* Tb2CrTaO7 (P4122), temperature: 300: r2SCAN+U r2SCAN+U BTE 4ph share of heat-carrying phonon scattering at T = 300 K 20.1 %, phonon mean free path at 50% cumulative lattice thermal conductivity at 300 K (BTE, r2SCAN+U) 12.0 nm
* Tl2CoMnO6 (R3, #146): r2SCAN+U heat of formation -1.24 eV/atom
* AlSi3C3N (R3m): HSE06 with spin-orbit coupling where it matters, at 300 K m*_DOS,e (HSE06) 0.67 m₀
* Au3Ge2Si3P6 (I-43m, #217), (110) face: DFT (r2SCAN) (remark: perhaps lowered by a distortion) γ_surf 0.95 J/m^2
* K2Cu3O2Cl (R-3m, #166): hybrid DFT (HSE06) calculated E_g^dir 3.23 eV
* MgCd4Ge2Te4Se3 (P3m1): DFT (r2SCAN) bulk modulus B 43 GPa
* Be2BPN4 (Pmm2, #25), temperature: 300: Boltzmann equation in PET-MAD, on a structure that the potential relaxed and DFT didn't proportion of lattice thermal conductivity due to interband phonon tunnelling at 300 K (Boltzmann transport, machine-learned interatomic potential) 0.17 %, fractional four-phonon scattering rate Γ_4/Γ_tot of heat-carrying phonons at 300 K from the Boltzmann transport equation (BTE) using an ML interatomic potential 2.2 %, MFP below which phonons contribute 50% of κ_lat at 300 K (ML potential, BTE) 144.7 nm, aa component of the lattice thermal conductivity tensor at 300 K (phonon Boltzmann equation, ML interatomic potential) 307.61 W m-1 K-1, bb component of the lattice thermal conductivity tensor at 300 K (BTE with MLIP force constants) 169.23 W m-1 K-1, MLIP-based BTE lattice thermal conductivity along c at 300 K 152.48 W m-1 K-1
* Cs4Ag2Te3 (Pm, #6): r2SCAN+rVV10 V/N 47.2 A^3/atom
* Y2Sn3Te6 (C2/m, #12): r2SCAN+rVV10 elastic shear modulus 24 GPa, Young's modulus 61 GPa
* Ti2B2C (R-3m): phonons alone in r2SCAN, at 300 K electronic mean free path ℓ at T = 300 K calculated with r²SCAN 39.8 nm
* SrCu9Au4 (I4/mcm, #140): DFT (r2SCAN) elastic shear modulus 36 GPa, Young's modulus 98 GPa
* NdNiGe3 (Cmmm, #65), (100) face, no spin: DFT (r2SCAN) E_vac − E_F 4.10 eV